Simulation summary

When Co solute atom at an Cd lattice site, coherent TB on (111), in CdTe (F-43m) (a rotation twin, charge 0) is calculated with HSE06 on r2SCAN geometries (remark: not checked against measurements), the segregation energy at the site closest to the fault plane (negative = bound) is 0.013 eV and the segregation energy at the lowest-energy site near the fault (negative = bound) is 0.000 eV.
When the gas-phase reaction ZnHCl → Zn + HCl is calculated with transition-state theory on ωB97M(2)//PBE0-D3(BJ) (remark: not checked against measurements; the program warned about an electronic state), the log10 of the high-pressure-limit rate constant in s⁻¹ at 200 °C is -18.9, the log10 of the high-pressure-limit rate constant in s⁻¹ at 300 °C is -13.1 and the log10 of the high-pressure-limit rate constant in s⁻¹ at 400 °C is -9.0.
When SiB3 (Imma) is calculated with rev-vdW-DF2, the minimum B-B distance is 1.718 Å, the shortest boron-silicon distance is 1.975 Å and the minimum Si-Si distance is 2.343 Å.
We ran transition-state theory on rev-vdW-DF2//r2SCAN+rVV10 on the reaction Ru(EtCp)2 → Ru(EtCp)* + EtCp* (Ru(EtCp)2 = bis(ethylcyclopentadienyl)ruthenium) at a full inhibitor layer of aniline (bound by aniline → C6H6N* + ½ H2; 2.0 per nm²), less one molecule per cell, on bare (0001) face of cobalt (1.47 nm² cell, gas at 10 Pa) (remark: not checked against measurements; from a constrained structure, not a true saddle; the top may be a constrained point on the way into the layer; with estimated vibrations) and found that its base-10 logarithm of the unimolecular rate constant from the adsorbed state in s⁻¹ at 250 °C is 9.2.
When the CH3CH2CH2CH adsorbate on Rh(111) is calculated with r2SCAN+rVV10//rev-vdW-DF2 (remark: the same calculation in rev-vdW-DF2 missed its lab check; some starts fell apart, so it may be short-lived; the slab's lower magnetic state isn't used), the formation energy (reference species: CH4(g), H2(g)) is 2.33 eV.
We ran r2SCAN+rVV10 on wurtzite GaN with 8.33% B on the cation sublattice (stress-free, one quasi-random Ga44B4N48 cell, lowest unconstrained path found for polarization reversal in 48 formula units) and found that its transition-state cell volume normalized per cation site is 22.14 Å3, its axial ratio c/a of the saddle-point configuration is 1.656 and its calculated energy gap (at the transition state) is 2.40 eV.
We ran LAK ΔSCF on r2SCAN geometries on a W atom (bonded to 1 O at 2.04 Å and 10 W at 2.71 to 3.18 Å; bonded to the added O; 4.4 Å into the electrode from the electrode's outer plane) at interstitial O (3.5 Å into the electrode from the electrode's outer plane) in a stack of (010)-oriented monoclinic HfO2 between (110)-oriented tungsten electrodes with an additional 5.6 oxygen atoms per square nanometre (remark: atoms' shifts narrowly missed their lab check; one small model of the interface) and found that its tungsten 4f7/2 photoelectron binding energy Eb below the Fermi level, calibrated to one experimental reference line is 31.40 eV and its W 4f BE shift vs. the mean BE inside the defect-free electrode is 0.24 eV.
When an O atom (neighbours Ga at 1.90 Å (which has 4 O), In at 2.13 Å (5 O), In at 2.14 Å (5 O); 2.67 Å from the defect) at an O vacancy (charge 0; the missing O was bonded to 1 In, 1 Ga and 1 Zn; nearest metals In at 1.8 Å, Zn at 1.9 Å, Ga at 2.3 Å, In at 2.9 Å and In at 3.5 Å) in amorphous InGaZnO4 (1 eV broadening, energy scale calibrated to ZnO's measured peak) is calculated with r2SCAN with half a core hole (remark: such values missed their lab check; a learned potential made the glass), the oxygen K-edge XAS onset (0.25 Mb cross-section threshold) is 531.40 eV, the normalized first moment of the O K-edge XAS spectrum over 528–548 eV is 538.59 eV, the 1st peak energy in O K-XANES (of 4 peaks) is 532.9 eV, the O K-edge XAS peak position (peak 2 of 4) is 536.3 eV, the O K-edge absorption peak energy (3rd of 4 peaks) is 542.8 eV and the energy of the 4th of 4 peaks in the oxygen K-edge X-ray absorption spectrum is 547.1 eV.
We ran DD-PBE0 on HSE06 geometries on P replacing O in monoclinic HfO2 (P21/c) (charge +2, spin 1/2, on the O site with 3 Hf at a mean 2.08 Å, about C1 symmetry, nucleus: O with 4 Hf at 2.04 to 2.27 Å, 2.55 Å from the atom with the most spin) (remark: this charge is never the stable one) and found that its ¹⁷O hyperfine coupling (Axx + Ayy + Azz)/3 is -12.5 MHz, its ¹⁷O dipolar hyperfine coupling T (A∥ = a_iso + 2T) is -3.55 MHz, its eQV_zz/h at the ¹⁷O nucleus is -1.36 MHz and its net spin within the atom's Voronoi cell is 0.024 electrons.
We ran LDA on r2SCAN+rVV10 geometries on an unsupported (-111) nanosheet comprising 6 cationic layers of m-ZrO2 (P21/c) (bare, doped with 2 La for Zr and 1 O vacancy per 44 Å² cell, dopants in the middle layers) (remark: not checked against measurements) and found that its solution energy (hexagonal La2O3 consumed, monoclinic ZrO2 formed) is 0.757 eV per La and its absolute change in vacuum-level offset upon doping is 0.31 eV.
When the gas-phase reaction ZrCp2Cl2 → ZrCp2Cl + Cl is calculated with ωB97M-V//PBE0-D3(BJ) (remark: not checked against measurements), the bond dissociation enthalpy at 298 K is 425.6 kJ/mol, the ΔG_rxn at 298 K and 1 bar is 382 kJ/mol, the ΔG_rxn at 500 K and 1 bar is 353 kJ/mol and the ΔG_rxn at 700 K and 1 bar is 324 kJ/mol.
When an interstitial O2 molecule in amorphous In-Ga-Zn oxide (In:Ga:Zn = 2:3:1) (charge -1, as a superoxide ion, with O bonded to In at 2.22 Å, and O bonded to In at 2.48 Å) is calculated with r²SCAN (remark: a learned potential made the glass), the interatomic distance in the O–O bond is 1.317 Å, the highest harmonic wavenumber of the defect with the host atoms frozen is 1192 cm-1 and the average Bader charge of those O atoms is -0.39 e.